First-principles data

pristine GaN(10-10) after adsorption of 3.0 HF/nm², removal of one surface atom as GaF3(g), cell area 0.99 nm² by HSE06//r²SCAN+rVV10 (remark: not checked against measurements; an upper bound) → removal energy at the easiest site found, with any ligands taken from the surface 6.43 eV
amorphous HfO2 with 10.0 oxygen atoms per nm² of its clean surface exchanged for fluorine at 2 F per O, removal of one surface atom as HfF4(g), cell area 1.20 nm² by HSE06//r²SCAN+rVV10 (remark: not checked against measurements; a rebuilt layer, which a real surface needn't reach; an upper bound; one patch of a glass that a learned potential made; the slab may be too thin) → removal energy at the easiest site found, with any ligands taken from the surface 1.37 eV
H-terminated Si(100)-(2×1), one H per dimer atom, with 3.4 HCl per nm² adsorbed, removal of one surface atom as SiCl3(g), cell area 1.18 nm² by rev-vdW-DF2//r²SCAN+rVV10 (remark: not checked against measurements; a rebuilt layer, which a real surface needn't reach; an upper bound) → removal energy at the easiest site found, with any ligands taken from the surface 2.98 eV
bare Ge(100), with buckled dimers (p(2×2)), removal of one surface atom as Ge(g), 1.28 nm² cell by HSE06//r²SCAN+rVV10 (remark: not checked against measurements; an upper bound) → removal energy at the easiest site found, with any ligands taken from the surface 4.93 eV